DFT results

According to DFT (r2SCAN), Zn substituting for Al near the a-Al2O3/a-InGaZnO4 interface (2.0 Å into the amorphous Al2O3 from interface 2, at a site bonded to 4 O) (remark: one site in one model; shallow levels aren't counted) has a stable charge with the Fermi level at the VBM of amorphous InGaZnO4 of 0.00 e and a stable charge with the Fermi level at the CBM of amorphous InGaZnO4 of -1 e.

At the HISS level, In substituting for Si near the a-SiO2/a-InGaZnO4 interface (0.3 Å into the amorphous SiO2 from interface 2, at a site bonded to 4 O) (remark: one site in one model; shallow levels aren't counted) shows a stable charge with the Fermi level at the VBM of amorphous InGaZnO4 of 1 e and a stable charge with the Fermi level at the CBM of amorphous InGaZnO4 of -1 e.